According to r²SCAN, TiIrAl (P63/mmc) has a free-carrier plasma energy without interband screening of 5.13 eV, a lowest unscreened intraband plasma energy over electric-field directions of 4.87 eV, an energy of the lowest-lying plasmon of 18.12 eV, a plasmonic quality factor −ε1/ε2 at 633 nm of 0.39, a solar absorptance αs (opaque) of 35 % and a daylight transmittance of a 10 nm film of 22 %.